Experiment gives SiO2 (amorphous) an ionisation energy of 9.4 eV. We ran HSE06 on a (001)-oriented surface of rutile-type silica (9.4 Å film) and found that its ionization potential is 7.88 eV. When Y₃NiIn₂Ga₃ (No. 189) is calculated with MACE-MPA-0 (machine-learned potential), the B0 is 69 GPa. When Fr₂TaCl₆ (No. 225) is calculated with PET-MAD-S 1.6 (machine-learned potential) (remark: without LO-TO splitting), the highest Γ-point phonon frequency is 317 cm^-1. We ran PBEsol on the Sb(Ru) defect in Ba₃ZrRu₂O₉ (No. 194) (1 in 4) and found that its N(E) within ~0.4 eV of EF is 0.411 states/eV per atom. We ran LDA on the (11-20) surface of Zr4Sn2CN (P-3m1) (6.6 Å film) (remark: doubtful: it includes the strain energy of another functional's geometry) and found that its surface formation energy is 2.05 J/m². We ran PBEsol on a (100) film of V4Rh5 (about 8 Å thick ({110} on the underlying cubic axes), with Ir for the outermost Rh) and found that its mean distance to the closest neighbouring atom is 2.485 angstrom, its thickness between the outermost atoms is 6.634 angstrom and its dNN between a substituted site and the rest of the film is 2.384 angstrom. We ran RPA@r²SCAN on HfTiZr₂Se₂O₁₀ (No. 8) and found that its formation energy is -2.37 eV/atom. We ran PBEsol on the (100) surface of InGaAs2 (P-4m2) (6.2 Å film) and found that its surface formation energy is 0.64 J/m². When Sb substituting for Sn in Zn2SnSe4 (I-42m) (1 in 5) is calculated with r2SCAN, the unit cell dimension a is 5.676 angstrom, the c is 11.26 angstrom, the ⟨dNN⟩ (dopant site, 4-fold coordination) is 2.653 angstrom and the lattice volume change on a per-atom basis is 0.328 %. We ran LDA on a (100)-oriented surface of MgMnP (No. 129) (7.4 Å film) (remark: doubtful: it includes the strain energy of another functional's geometry) and found that its surface formation energy is 1.67 J/m². When the Pt(Cu) defect in Ag₅Cu (No. 164) (1 in 4) is calculated with MACE-MPA-0 (machine-learned potential), the energy of substitution is -0.48 eV. We ran PET-OMAD-S (machine-learned potential) on Ta₂Rh (No. 140) and found that its formation energy is -0.30 eV/atom. In the lab, PtS2 (P-3m1) shows a band gap of 0.95 eV. We ran LDA (VWN) on 1T-platinum disulfide and found that its computed bandgap energy is 0.49 eV. When a (110) film of WRh (about 8 Å thick ({100} on the underlying cubic axes)) is calculated with vdW-DF-cx, the workfunction is 4.82 eV. We ran r²SCAN+rVV10+SOC on the (110) surface of Hf2RuRh (Fm-3m) (9.1 Å film) and found that its workfunction is 4.43 eV. We ran PBEsol+D3(BJ) on a (001)-oriented surface of Ca₆Mg₅Al (No. 71) (8.2 Å film) (remark: doubtful: it includes the strain energy of another functional's geometry) and found that its surface formation energy is 0.84 J/m². When ZrW₄Mo₅ (No. 123) is calculated with HSE06, the computed bandgap energy is 0.00 eV. When the As(S) defect in Cu₂ZnSiS₂Te₂ (No. 42) (1 in 8) is calculated with PBEsol, the energy of substitution is 1.08 eV. We ran r²SCAN+D3(BJ)-ATM on the P(Ga)⁰ defect (site 3 of 7) in Ga₇AlP₇As (No. 8) (32-atom cell) and found that its computed largest Eg near the Fermi energy is 0.216 eV and its computed gap between the highest occupied and lowest unoccupied levels is 0.000 eV. When a neutral Cu vacancy in Cu6InO8Cl (Fm-3m) (32-atom cell, from the pure elements) is calculated with PBEsol, the E_f is 2.49 eV. We ran PET-OMat-S (machine-learned potential) on K₂LiGaAs₂ (No. 64) and found that its formation energy is -0.58 eV/atom. We ran PBEsol on Co3Ag (P-6m2) and found that its computed bandgap energy is 0.00 eV. When a (10-10)-oriented surface of TiRhP (No. 189) (16.2 Å film) is calculated with HSE06, the N(E) within ~0.2 eV of EF is 0.441 states/eV per atom. When the (0001) surface of EuCd2Sb2 (P-3m1) (22.3 Å film) is calculated with HSE06, the ionization potential is 4.11 eV.